Calculated properties

With PBE0, we obtain for AsPI6 (No. 146) (remark: doubtful: it includes the strain energy of another functional's geometry) a mixing energy relative to PI3 and AsI3 in the R-3 structure of 19.91 meV/atom.